Calculated properties

formula & case & method & remark & Mo 3d5/2 core-level binding energy relative to E$_{F}$ (calibrated against one experimental peak) [eV] & ΔBE(Mo 3d5/2) vs. the substrate peak [eV] \\
\hline
clean Mo(110) & surface Mo atom (bonded to 10 Mo, and to O of the adsorbate; 0.2 Å above the adsorbate-free surface's top heavy atom; one of 2 alike) beside intact adsorbed Mo(CO)6, adsorbed at an areal density of 0.89/nm² & RPBE ΔSCF on r2SCAN+rVV10 geometries & its lab check passed, but had no case like this; partly dissociated, with a bond stretched by over 18% & 227.78 & -0.11 \\